We ran GW (G₀W₀@PBE) on wurtzite GaAs (P63mc) (+0.75% uniaxial strain along [0001]) and found that its calculated band-gap energy is 1.1 eV. In experiments on GaAs (phase not stated), the band gap is 1.43 eV (low-temperature grown).